DFT results

YCI, freestanding sheet; DFT-r2SCAN; lattice constant a: 3.910 Å; lattice constant b: 7.291 Å; height between the outermost atoms: 6.954 Å
TaVRu2 [P4/mmm], (110) surface, 8.3 Å film; DFT-PBEsol; surface energy: 2.92 J/m²
BiAlNi6 [P4/mmm]; DFT-PBEsol (remark: doubtful); density of states within about 0.4 eV of the Fermi level: 0.652 states/eV per atom
MoTaN [P4/nmm], (100)-oriented surface, 6.1 Å film; vdW-DF2; surface energy: 2.79 J/m²
PtSn2S2Se4 [Cm], freestanding sheet, 1 layer; PBE+D3(BJ); calculated band gap: 1.00 eV
α-Cr; DFT-PBEsol; density of states within about 0.2 eV of the Fermi level: 0.677 states/eV per atom; mean Fermi velocity: 5.418 10⁵ m/s
Ga2AlBSb4 [R3m]; DFT (LDA); density of states within about 0.4 eV of the Fermi level: 0.048 states/eV per atom
ZrHfSe4 [I-4m2], neutral hafnium monovacancy, 30-atom cell; TPSS; largest spin moment on one atom: 0.000 μB